Simulation summary

* Pb2ZrTiO6 [P4mm]: DFT (r2SCAN) energy of formation -2.62 eV per atom
* TcCoSi4 [I4/mcm]: DFT (r2SCAN) energy of formation -0.14 eV per atom
* ordered Mg0.5Zn0.5S [P-4m2]: DFT (r2SCAN) energy of formation -1.30 eV per atom
* Ag4Pd3 [Immm]: DFT (r2SCAN) energy of formation -0.07 eV per atom
* Ag7Te2Br3 [Cmc21]: DFT (r2SCAN) energy of formation -0.26 eV per atom
* BiPb4 [R-3m]: optB86b-vdW energy of formation 0.03 eV per atom
* CeRu2Si2 [I4/mmm]: r2SCAN+rVV10 energy of formation -0.93 eV per atom
* α-molybdic anhydride: r2SCAN+D4 energy of formation -2.07 eV per atom [experiment: formation enthalpy -745.6 kJ/mol (MoO3 type, 298 K)]
* LiO2Ru [C2/m]: DFT (r2SCAN) energy of formation -1.43 eV per atom
* Br4Li2Sr [Pnma]: DFT (r2SCAN) energy of formation -2.01 eV per atom
* K2HgGeSe4 [I-42m]: HSEsol energy of formation -0.81 eV per atom
* hafnium germanate [I4_1/amd]: r2SCAN+rVV10 energy of formation -2.87 eV per atom
* BrGdI2 [C2/m]: DFT (r2SCAN) energy of formation -1.79 eV per atom
* Mg3N4W [Pmn2_1]: DFT (r2SCAN) energy of formation -1.08 eV per atom
* Cr2S4Ti [C2/m]: DFT (r2SCAN) energy of formation -1.22 eV per atom
* strontium hydride bromide [P4/nmm]: r2SCAN+rVV10 energy of formation -1.63 eV per atom